tetragonal ZnSnSb2 (zinc tin antimonide) (space group I-42d, no. 122), -1% biaxial strain in the (110) plane; r²SCAN; energy relative to the unstrained cell: 1.994 meV/atom; mean in-plane stress, positive in tension: -1.023 GPa
monoclinic IrNi5 (space group C2/m, no. 12), +0.8% uniaxial strain along [001]; PET-OMat-S (machine-learned potential); energy relative to the unstrained cell: 0.558 meV/atom; uniaxial stress, positive in tension: 1.954 GPa
tetragonal GeS2 (germanium disulfide) (space group I-42d, no. 122), +2% biaxial strain in the (100) plane; LDA; energy relative to the unstrained cell: 3.916 meV/atom; mean in-plane stress, positive in tension: 1.394 GPa
4H-zinc sulfide (space group P6_3mc, no. 186), +1% biaxial strain in the (11-20) plane; Stillinger-Weber (force field); energy relative to the unstrained cell: 1.180 meV/atom; mean in-plane stress, positive in tension: 0.945 GPa
Cu3Au-type TiPt3, -2% uniaxial strain along [110]; GGA-PBEsol; energy relative to the unstrained cell: 6.900 meV/atom; uniaxial stress, positive in tension: -7.673 GPa
ZrMn2Zn3 (space group P4/mmm), -3% biaxial strain in the (001) plane; PET-OMat-S (machine-learned potential); energy relative to the unstrained cell: 3.502 meV/atom; mean in-plane stress, positive in tension: -1.097 GPa
tetragonal YbLa2O4I (space group P4/mmm, no. 123), +3% biaxial strain in the (001) plane, other dimensions held; PET-OMat-S (machine-learned potential); energy relative to the unstrained cell: 20.96 meV/atom; mean in-plane stress, positive in tension: 5.367 GPa
PdNi2 (space group P-3m1), +1.5% biaxial strain in the (0001) plane; PET-OMat-S (machine-learned potential); energy relative to the unstrained cell: 5.932 meV/atom; mean in-plane stress, positive in tension: 4.869 GPa
rhombohedral In5GaAlP7 (space group R3m, no. 160), +1.2% biaxial strain in the (0001) plane; PET-OMat-S (machine-learned potential); energy relative to the unstrained cell: 2.932 meV/atom; mean in-plane stress, positive in tension: 1.570 GPa
monoclinic PtNi3Ge4 (space group Pm, no. 6), +4.5% uniaxial strain along [010]; MACE-MPA-0 (machine-learned potential); energy relative to the unstrained cell: 6.371 meV/atom; uniaxial stress, positive in tension: 3.350 GPa
NaTiSe4 (space group P21/c), +1% biaxial strain in the (010) plane; GGA-PBEsol; energy relative to the unstrained cell: 0.811 meV/atom; mean in-plane stress, positive in tension: 0.546 GPa
In6GaBi (space group P4/mmm), +3% biaxial strain in the (100) plane, other dimensions held; GGA-PBEsol (remark: doubtful); energy relative to the unstrained cell: 12.53 meV/atom